Calculated properties

According to r2SCAN ΔSCF, an In atom (with a share of the trapped electrons; neighbours O at 2.04, 2.19, 2.32 and 2.40 Å; nearest metal In at 2.90 Å; 5.04 Å from the defect) at an O vacancy holding one H (charge -1; as H on metal; the missing O was bonded to 3 In; nearest metals In at 2.0 Å, In at 2.2 Å, In at 2.3 Å, Ga at 3.2 Å and Zn at 3.6 Å) in low-density a-InGaZnO4 model with ρ = 4.75 g·cm⁻³ (remark: not checked against measurements; a learned potential made the glass; it may ionize in a larger cell; metals trap two of the electrons, and in HSE06 such forms are almost never as stable as charge +1; without the cell's charged background, about 0.2 eV higher per unit of positive charge) has an In 3d core-level shift (CLS) from the mean In binding energy in the pristine film of -1.07 eV.

According to r2SCAN ΔSCF, an In atom (neighbours O at 2.06, 2.07, 2.07 and 2.13 Å; nearest metal In at 3.24 Å; 2.23 Å from the defect) at an O vacancy (charge +2; the missing O was bonded to 3 In; nearest metals In at 2.2 Å, In at 2.5 Å, Ga at 2.7 Å, Zn at 2.7 Å and Zn at 2.8 Å) in amorphous 2:1:1 indium-gallium-zinc oxide (remark: not checked against measurements; a learned potential made the glass; includes a lasting rearrangement of the glass; without the cell's charged background, about 0.2 eV higher per unit of positive charge) has an In 3d core-level shift (CLS) from the mean In binding energy in the pristine film of 0.67 eV.

According to r2SCAN ΔSCF, an In atom (with a share of the trapped electrons; neighbours O at 2.10, 2.13, 2.21 and 2.21 Å; nearest metal In at 3.11 Å; 4.67 Å from the defect) at interstitial H (charge -1; as a hydroxyl; nearest metals In at 2.5 Å, In at 2.5 Å, In at 2.8 Å, In at 3.0 Å and In at 3.1 Å) in amorphous In-Ga oxide (In:Ga = 3:1) (remark: not checked against measurements; a learned potential made the glass; it may ionize in a larger cell; metals trap two of the electrons, and in HSE06 such forms are almost never as stable as charge +1; includes a lasting rearrangement of the glass; without the cell's charged background, about 0.2 eV higher per unit of positive charge) has an In 3d core-level shift (CLS) from the mean In binding energy in the pristine film of -0.19 eV.

According to LAK ΔSCF on r2SCAN geometries, an In atom (with a share of the trapped electrons; neighbours O at 2.19, 2.20, 2.27, 2.40 and 2.57 Å; nearest metal In at 2.99 Å; 1.76 Å from the defect) at an O vacancy (charge 0; the missing O was bonded to 4 In; nearest metals In at 1.8 Å, In at 2.0 Å, In at 2.8 Å, In at 2.8 Å and In at 3.7 Å) in amorphous In-Zn-O with In:Zn = 5:1 (remark: not checked against measurements; a learned potential made the glass; the structure isn't a minimum in HSE06; it may ionize in a larger cell; includes a lasting rearrangement of the glass) has an In 3d core-level shift (CLS) from the mean In binding energy in the pristine film of -0.31 eV.

At the LAK ΔSCF on r2SCAN geometries level, an In atom (neighbours O at 2.12, 2.13, 2.15, 2.16 and 2.20 Å; nearest metal Zn at 3.05 Å; 2.19 Å from the defect) at an O vacancy (charge +2; the missing O was bonded to 1 In, 1 Ga and 2 Zn; nearest metals In at 2.2 Å, Zn at 2.6 Å, Zn at 2.8 Å, Ga at 2.9 Å and Zn at 3.0 Å) in amorphous 5:1:6 indium-gallium-zinc oxide (remark: not checked against measurements; a learned potential made the glass; the structure isn't a minimum in HSE06; without the cell's charged background, about 0.2 eV higher per unit of positive charge) shows an In 3d core-level shift (CLS) from the mean In binding energy in the pristine film of 0.52 eV.

According to r2SCAN ΔSCF, the nearest metal to an H on metal at an O vacancy holding one H (charge +1) in amorphous In-Ga-O with In:Ga = 2:1 (remark: not checked against measurements; a learned potential made the glass; without the cell's charged background, about 0.2 eV higher per unit of positive charge; some sites include a lasting rearrangement of the glass) has an In 3d XPS binding-energy shift from the element's average in the defect-free film (mean over 4 In-occupied sites) of 0.08 eV, an In 3d CLS (min. of 4 In sites, site BE minus average In BE in the defect-free film) of -0.30 eV and an In 3d binding energy minus its mean over In atoms in the defect-free film, highest of 4 sites where the atom in question is In of 0.44 eV.

According to HSE06 ΔSCF on r2SCAN geometries, an In atom (neighbours O at 2.05, 2.12, 2.13, 2.17 and 2.22 Å; nearest metal Zn at 2.92 Å; 2.35 Å from the defect) at an O vacancy (charge +2; the missing O was bonded to 2 In and 1 Zn; nearest metals Zn at 2.1 Å, In at 2.2 Å, In at 2.3 Å, In at 3.3 Å and Zn at 3.5 Å) in amorphous In-Ga-Zn oxide (In:Ga:Zn = 2:1:3) (remark: not checked against measurements; a learned potential made the glass; without the cell's charged background, about 0.2 eV higher per unit of positive charge) has an In 3d core-level shift (CLS) from the mean In binding energy in the pristine film of -0.06 eV.

According to HSE06 ΔSCF on r2SCAN geometries, an In atom (with a share of the trapped electrons; neighbours O at 2.10, 2.13, 2.35 and 2.41 Å; nearest metal In at 2.89 Å; 2.85 Å from the defect) at interstitial H (charge -1; as a hydroxyl; nearest metals Zn at 2.3 Å, In at 2.5 Å, Ga at 2.6 Å, In at 2.8 Å and In at 3.4 Å) in amorphous In-Ga-Zn oxide (In:Ga:Zn = 3:2:1) (remark: not checked against measurements; a learned potential made the glass; it may ionize in a larger cell; metals trap two of the electrons, and in HSE06 such forms are almost never as stable as charge +1; without the cell's charged background, about 0.2 eV higher per unit of positive charge) has an In 3d core-level shift (CLS) from the mean In binding energy in the pristine film of -0.96 eV.